DFT results

With HSE06 (relaxed in HSE06), we obtain for amorphous indium gallium oxide (In:Ga = 1:5 in atomic ratio) with interstitial chlorine (per-site values, averaged) (remark: a learned potential made the glass; not checked against measurements; a lower hop is often missed; one hop doesn't show how mobile it is) a smallest single-hop migration energy barrier for Cl at charge -1 of 1.28 eV.
With DFT-r2SCAN, we obtain for interstitial F in amorphous In-Ga-Zn oxide (In:Ga:Zn = 2:1:2) (mean over sites) (remark: a learned potential made the glass; not checked against measurements; a lower hop is often missed; one hop doesn't show how mobile it is) a smallest single-hop migration energy barrier for F at charge -1 of 0.77 eV.
Calculations on missing oxygen atom in amorphous In-W oxide with an In-to-W atomic ratio of 14:1 (per-site values, averaged) with HISS (remark: a learned potential made the glass; not checked against measurements) yield an E<sub>m</sub>,min for one vacancy hop, q = +2 of 0.62 eV.
Calculations on Cl_i defect in amorphous In-Ga-Zn oxide, cation ratio In:Ga:Zn = 4:2:3 (per-site values, averaged) with DD-PBE0 (remark: a learned potential made the glass; not checked against measurements; a lower hop is often missed; one hop doesn't show how mobile it is) yield a smallest single-hop migration energy barrier for Cl at charge -1 of 1.17 eV.